DFT results

## α-gallium nitride, B–F defect pair (B(Ga)–Fᵢ), charge 0, spin 1/2, about Cs symmetry, nucleus: Ga with 4 N at 1.90 to 1.96 Å, 4.41 Å from the atom with the most spin, mean of 2 alike
r2SCAN on HSE06 geometries results
remark: the isotropic part lacks core polarization; in a test radical the isotropic part was over 25% off the all-electron value
isotropic hyperfine parameter a(⁶⁹Ga): 25.3 MHz
dipolar hyperfine coupling T(⁶⁹Ga) (A∥ = A_iso + 2T): 3.69 MHz

## β-gallium(III) oxide (space group C2/m), Li–Li defect pair (Li(Ga)–Li(Ga)), charge -1, spin 1/2, on the Ga site with 4 O at a mean 1.84 Å and the Ga site with 4 O at a mean 1.84 Å, about C2 symmetry, nucleus: Ga with 6 O at 1.94 to 2.10 Å, 1.94 Å from the atom with the most spin, mean of 2 alike
HSE06 results
remark: the isotropic part lacks core polarization
isotropic hyperfine parameter a(⁶⁹Ga): -48.5 MHz
dipolar hyperfine coupling T(⁶⁹Ga) (A∥ = A_iso + 2T): 0.49 MHz

## zincblende gallium arsenide (space group F4̄3m), B–H defect pair (B(Ga)–Hᵢ), charge 0, spin 1/2, about C3v symmetry, nucleus: Ga with 4 As at 2.44 to 2.46 Å, 5.95 Å from the atom with the most spin, mean of 3 alike
PBEsol on HSE06 geometries results
remark: the isotropic part lacks core polarization
isotropic hyperfine parameter a(⁶⁹Ga): 53.8 MHz
dipolar hyperfine coupling T(⁶⁹Ga) (A∥ = A_iso + 2T): 3.79 MHz